formula	symmetry	case	method	remark	result
oxygen atom occupying an interstitial hole at the (110) twin grain boundary in MnP-type NiSi	-	one impurity atom per 0.68 nm²	PBEsol	not checked against measurements	segregation energy from its most stable form, which pushes one Ni off its site into an interstice, in bulk NiSi (negative if bound) (most stable site) -0.69 eV
α-cristobalite SiO₂(101) at a hydroxyl coverage of 4.9 nm⁻² (one OH per silanol Si)	-	reaction Y-O-H* + SiH(NMe2)3 → Y-O-SiH(NMe2)2* + HNMe2 (next cycle's ligand exchange; following O-H* + YCp3 → O-Y(C5H5)2* + CpH and then O-Y(C5H5)2* + H2O → O-Y(C5H5)(OH)* + CpH and then O-Y(C5H5)(OH)* + H2O → O-Y(OH)2* + CpH; the grafted Y is bonded to three O and one OH of the surface), A_cell = 1.63 nm²	r2SCAN+rVV10	a surface group had already gained or lost an atom, unlike in the equation; the reference surface relaxed to a lower form; the starting fragment isn't quite the equation's; charges from the smooth valence density	net Bader charge of the reacting O at the TS -1.48 e; net Bader charge of the reacting H at the TS 0.60 e; net Bader charge of the reacting Si at the TS 3.04 e; net Bader charge of the reacting N at the TS -1.42 e
solid C19H46N3SbSi3 (SMILES CC(C)(C)[N]1[Sb]2[N](C(C)(C)C)[Si](C)(C)C([Si]1(C)C)[Si](C)(C)[N]2C(C)(C)C)	-	molecular crystal, space group P21/c, 4 formula units per primitive cell	PBE0-D4//rev-vdW-DF2	the same calculation in rev-vdW-DF2 missed its lab check on differences between like compounds	E_sub (no ZPE or thermal corrections) 117.3 kJ mol⁻¹; enthalpy of sublimation at 298 K, estimated as the static sublimation energy minus 2RT 112.4 kJ mol⁻¹; DFT-D4 dispersion term in the electronic sublimation energy 138.1 kJ mol⁻¹
the reactant complex of the gas-phase ligand exchange MoO2(acac)2 + SiH2I2 → MoO2(acac)I + SiH2IOC(CH3)(CHC(CH3)(O))	-	singlet; acac: acetylacetonate	ωB97X-D3(BJ)	-	r_Mo–O (bond cleaved in the reaction) 1.99 angstrom; Mayer bond index of the Mo-O bond that the reaction cleaves 0.98; r_Si–I (bond cleaved in the reaction) 2.42 angstrom; Mayer bond index of the Si-I bond that the reaction cleaves 1.13; molybdenum–iodine distance for the bond that the reaction forms 4.40 angstrom; Mayer bond index of the Mo-I bond that the reaction creates 0.00
wurtzite ZnO	P6₃mc	In_Zn–V_Zn pair, energetically preferred configuration in each charge state	HSE06	not checked against measurements	algebraically smallest eigenvalue of P_ij, the elastic dipole tensor, in the 0 charge state (positive if the crystal expands) 4.0 eV; middle principal value of the elastic dipole tensor P_ij at q = 0 (positive = expands the crystal) 8.4 eV; P_1 in the 0 charge state (elastic dipole principal values ordered P_1 ≥ P_2 ≥ P_3, positive for dilatation of the crystal) 9.1 eV
galena (PbS)	Fm3̄m	P_Pb	r2SCAN+rVV10	-	phosphorus Bader net charge at a total defect charge of +1 0.87 e
an N vacancy with added 2 H near the interface of Al2O3 on GaN(0001)	-	1.5 Å into the GaN from interface 1, the Ga face, (0001), of GaN against Al2O3	HSE06	one site in one model	M_tot (spin) for charge state 0 1 μ_B; largest atomic Hirshfeld spin population, on Ga, charge state 0 0.19 μ_B
the reaction SiF2N(CH3)2* → N(CH3)2* + SiF2* on Co/Si-terminated CoSi2(110)	-	-	harmonic transition-state theory on optB88-vdW//rev-vdW-DF2	the same calculation in rev-vdW-DF2 missed its lab check on barriers; the saddle has no imaginary mode on a rigid slab	log10(k_1/s⁻¹), forward step, T = 200 °C 6.7; log10(k_1/s⁻¹), forward step, T = 300 °C 7.8; log10(k_1/s⁻¹), forward step, T = 400 °C 8.7; log10 of the reverse rate coefficient in s⁻¹ per surface site at 300 °C, for unit coverages of the reacting species 8.5
Ta(N(CH₃)₂)5/AlH(CH₃)₂ thermal ALD of Al₃Ta on Al-terminated Al₃Ta(110)	-	doses: 10 Pa for 2 s then 100 Pa for 10 s, with 5 s purges	a mean-field microkinetic model on r2SCAN+rVV10//rev-vdW-DF2 (worse than guessing on published processes)	this model missed its lab check; the model has no sink for the precursor's carbon, so any that stays limits growth; the cycles deposit an excess of the co-reactant's metal, with solid AlN favoured; the co-reactant alone keeps depositing its own metal	net per-cycle Ta growth at 300 °C 0.017 atoms/nm²
short-circuited W(110)/ZrO₂(001)/W(110) capacitor with a polar Pca2_1 film	-	8 cation planes thick, bcc W strained to fit the film, abrupt single-domain model, polarization counted from cubic fluorite, with 1/2 O added for each outermost cation at its top interface	LDA on r2SCAN+rVV10 geometries	not checked against measurements; such voltages were far off in lab checks, mostly with the wrong sign	built-in voltage V_bi (top minus bottom electron barrier, D = 0) -0.30 V
splitting of surface-bound CH₃OH into surface-bound CH₃O and H on the ruthenium (0001) surface already carrying 1.3 cyclopentadienyl ligands per square nanometer	-	slab cell with a surface area of 1.59 nm²	rev-vdW-DF2	-	stretched O-H bond length in the TS geometry (bond breaking) 1.41 angstrom; transition-state imaginary-mode wavenumber with immobile slab atoms, sign dropped 1169 cm-1; net atomic Bader charges summed over the adsorbate in the transition state -0.40 e; ΔZPE‡ (forward) -0.23 eV
hydroxylated monoclinic ZrO₂(001) surface (7.5 bridging OH/nm²)	-	C atom (in C8H26HfN4; bonded to 3 H and N; one of 8 alike) of reacted Hf(NMe2)4 (turned into C8H26HfN4 (with H2 from the slab, on O)), coverage 0.93 × 10¹⁴ cm⁻²	r2SCAN ΔSCF on r2SCAN+rVV10 geometries	not checked against measurements; other products may be lower	C 1s core-level shift (CLS) vs. C bonded to 3 H and N in gas-phase TDMAH, averaged over 8 such atoms -0.07 eV; initial-state contribution to the C 1s core-level binding-energy shift relative to C bonded to 3 H and N in gaseous Hf(NMe2)4, averaged over 8 such atoms 0.89 eV; screening contribution to the C 1s CLS relative to gas-phase TDMAHf (C bonded to 3 H and N, averaged over 8 such atoms) -0.96 eV